{"formula": "4H-carborundum", "case": "N–Ti defect pair (Nᵢ–Ti_Si), 4H, Si(k) site, q = 0, S = 1/2, approx. Cs symmetry", "xc": "DD-PBE0 on HSE06 geometries", "net spin on all the C atoms [electrons]": 0.36, "net spin on all the N atoms [electrons]": 0.47, "net spin on all the Si atoms [electrons]": 0.18, "net spin on all the Ti atoms [electrons]": -0.01}